DFT results

Within LAK on r2SCAN+rVV10 geometries, HfS₂ in space group P-3m1 doped to 3.1×10²⁰ cm⁻³ with Re on the Hf sublattice (2.08% of sites) (bulk layered compound, periodic impurities in the neutral charge state, lattice vectors from r2SCAN+rVV10 before doping, SOC off) (remark: not checked against measurements) is found to have a majority-spin Re d level center in the VB relative to the VBM of -0.21 eV, a bottom of the majority-spin Re d level in the valence band (above the valence band edge) of -0.33 eV, a top of the Re d level in the VB, majority spin, relative to the VBM of -0.11 eV, a Re d level filling (majority spin, valence band) of 100 % and a share on Re of the majority-spin Re d level in the valence band of 38 %.